ordered Ta0.8125Nb0.1875 (Amm2), neutral missing Ta atom (VTa) (site 5 of 7), 32-atom supercell, Nb-rich conditions
functional: HSE06
remark: doubtful: it includes the strain energy of another functional's geometry
formation energy: 2.84 eV

Bi1 Lu1 O6 Sr2 (C2/m), neutral Bi antisite on the Sr site (BiSr), pure-element reservoirs, 30-atom supercell
functional: HSE06
remark: doubtful: it includes the strain energy of another functional's geometry
formation energy: 5.21 eV

Sn4GeSi3 (Amm2), neutral Ge-on-Si antisite (next to 2 Si and 2 Sn), 32-atom cell, from the pure elements
functional: HSE06
remark: doubtful: it includes the strain energy of another functional's geometry
formation energy: -0.12 eV

alpha-cristobalite GeO2 (P41212), neutral O interstitial, 24-atom cell, O-rich
functional: optB86b-vdW
remark: doubtful: it includes the strain energy of another functional's geometry
formation energy: 1.39 eV

Ge7 V10 (P-31m), neutral vanadium antisite on the Ge site (6-fold site), 34-atom supercell, V-rich conditions
functional: HSE06
remark: doubtful: it includes the strain energy of another functional's geometry
formation energy: 0.16 eV

Ca1 Hf3 N4 (P6_3/mmc), neutral native N interstitial (N_i), pure-element reservoirs, 48-atom supercell
functional: SevenNet-l3i5 (machine-learned potential)
formation energy: 1.97 eV

γ-lead tetragermanate, neutral missing O atom (VO) (site 5 of 5), pure-element reservoirs, 28-atom supercell
functional: r2SCAN+rVV10
formation energy: 3.64 eV

Co1 Ge1 Te1 (Pbca), neutral Te antisite on the Ge site (TeGe), pure-element reservoirs, 24-atom supercell
functional: r2SCAN+rVV10
formation energy: 0.95 eV

Fe1 Mn1 Ni14 (P4/mmm), neutral missing Ni atom (VNi) (site 5 of 5), pure-element reservoirs, 32-atom supercell
functional: GGA-PBEsol
formation energy: 1.82 eV

ordered Ge0.625Si0.375 (P-4m2), neutral missing Si atom (VSi) (next to 2 Ge and 2 Si), 32-atom supercell, Ge-rich conditions
functional: PET-OMAD-S (machine-learned potential)
formation energy: 2.67 eV

Pt5PdGe2Si (Cm), neutral Pt-on-Ge antisite, 27-atom cell, from the pure elements
functional: N12
remark: doubtful: it includes the strain energy of another functional's geometry
formation energy: 2.29 eV

As1 Fe1 Ta1 (Pnma), neutral missing Fe atom (VFe), pure-element reservoirs, 24-atom supercell
functional: HSE06
remark: doubtful: it includes the strain energy of another functional's geometry
formation energy: -0.40 eV

ordered HfSe1.5Te0.5 (P3m1), neutral Te antisite on the Se site (TeSe) (site 6 of 6), pure-element reservoirs, 36-atom supercell
functional: MACE-MPA-0 (machine-learned potential)
remark: doubtful: it includes the strain energy of another functional's geometry
formation energy: 0.92 eV

La2Nb2O5S2 (I4/mmm), neutral Nb vacancy, 33-atom cell, from the pure elements
functional: r²SCAN
formation energy: 0.76 eV

Mo4S2Se5Te (P3m1), neutral S-on-Se antisite (site 2 of 5), 36-atom cell, from the pure elements
functional: rev-vdW-DF2
formation energy: -0.53 eV

Ge1 Pt7 (Fm-3m), neutral Ge antisite on the Pt site (GePt) (next to 12 Pt), 32-atom supercell, Pt-rich conditions
functional: r2SCAN+rVV10
formation energy: 0.57 eV

C4 Mo1 N1 Ti4 (R-3m), neutral H in an interstitial position (H_i), pure-element reservoirs, 40-atom supercell
functional: HSE06
remark: doubtful: it includes the strain energy of another functional's geometry
formation energy: 1.13 eV

Cr2TiZr2N5 (R3m), neutral Cr vacancy (site 1 of 2), 40-atom cell, from the pure elements
functional: GGA-PBEsol
remark: not the ground state
formation energy: 1.14 eV

C1 Co2 Mg1 Ru1 (P4/mmm), neutral Mg antisite on the Co site (MgCo), pure-element reservoirs, 30-atom supercell
functional: GGA-PBEsol
formation energy: 0.48 eV

C1 Ni6 Zn2 (Fm-3m), neutral missing Ni atom (VNi), pure-element reservoirs, 36-atom supercell
functional: r²SCAN
formation energy: 1.60 eV

Au3 Cu1 Ni2 Sn6 (P-3m1), neutral Cu antisite on the Sn site (CuSn) (site 2 of 3), pure-element reservoirs, 36-atom supercell
functional: r2SCAN+rVV10+SOC
remark: doubtful: it includes the strain energy of another functional's geometry
formation energy: 1.42 eV

YbP (Fm-3m), neutral P vacancy, 32-atom cell, P-rich
functional: PET-OMat-S (machine-learned potential)
formation energy: 2.58 eV

ZrSb (Cmcm), neutral H interstitial, 36-atom cell, Sb-rich
functional: r²SCAN
formation energy: -1.04 eV

Ba3 O9 Sc2 Ta1 (P-3m1), neutral missing Sc atom (VSc), pure-element reservoirs, 30-atom supercell
functional: PET-MAD-S 1.6 (machine-learned potential)
formation energy: 15.87 eV